## HfZrO4 (P-1), interstitial Ti, an ordered alloy
DD-RSH-CAM results
d_min(Ti–O), q = -1: 2.03 Å